DFT results

r²SCAN predicts that SnGe<sub>12</sub>C<sub>3</sub> (Pm, monoclinic) has a density of states within about 0.4 eV of the Fermi energy of 0.117 states/eV per atom.
HSEsol predicts that Co<sub>4</sub>PdNi (P-6m2, hexagonal) has a net magnetization of 1.50 μB per atom.
r²SCAN predicts that Ti<sub>2</sub>ZnN (Cmcm, orthorhombic) has a density of states within about 0.2 eV of the Fermi energy of 0.521 states/eV per atom.
RPA@r2SCAN predicts that Sc<sub>2</sub>SiSe (R-3m, rhombohedral) has a ΔE<sub>f</sub> of -1.25 eV per atom.
HSE06 predicts that Eu<sub>2</sub>Zn<sub>7</sub>Al (P-4m2, tetragonal) (+1% uniaxial strain along [110]) has a theoretical band gap of 0.00 eV.
GGA-PBEsol gives UNi4Sn (F-43m) (remark: doubtful) a density of states within about 0.2 eV of the Fermi energy of 1.594 states/eV per atom.
r²SCAN predicts that Pu3Sn (P4mm) (+1.5% biaxial strain in the (100) plane, other dimensions held) has a density of states within about 0.4 eV of the Fermi energy of 1.837 states/eV per atom, a strain energy of 2.955 meV per atom and an average in-plane stress (tensile positive) of 1.478 GPa.
r²SCAN gives B<sub>3</sub>AlNP<sub>3</sub> (Amm2, orthorhombic) an average volume per atom of 11.8 Å³/atom.